Simulation summary

Within ωB97M-V//r2SCAN+rVV10, CF3COOH adsorbed on amorphous SiO2 with 4.1 Si-CH3 per nm² (coverage 0.69 per nm², intact) (remark: not checked against measurements; one small patch, and a learned potential made the glass) is found to have an adsorption energy (negative if bound) of -0.71 eV.